Calculated properties

According to r2SCAN+U, quasi-harmonic to first order, CaMoO3 (Pnma) has an orientation-averaged CLTE at 300 K calculated with r²SCAN+U of 7.8 ppm/°C, a linear expansion coefficient α averaged over 300–1000 K using r2SCAN with a Hubbard U correction of 9.0 ppm/°C, an average Grüneisen parameter at 300 K (r2SCAN+U) of 1.49 and a thermal pressure coefficient (∂P/∂T)_V at 300 K (r2SCAN+U) of 4.03 MPa/K. When it is measured, the linear thermal expansion coefficient is 11 10⁻⁶/K (perovskite, 300 to 1273 K, oxygen-deficient, in air, N2 or H2).

At the r2SCAN+U, quasi-harmonic to first order level, double perovskite Ba2NiMoO6 (Fm-3m) shows an orientation-averaged CLTE at 300 K calculated with r²SCAN+U of 10.7 ppm/°C, a linear expansion coefficient α averaged over 300–1000 K using r2SCAN with a Hubbard U correction of 11.9 ppm/°C, an average Grüneisen parameter at 300 K (r2SCAN+U) of 1.77 and a thermal pressure coefficient (∂P/∂T)_V at 300 K (r2SCAN+U) of 4.49 MPa/K.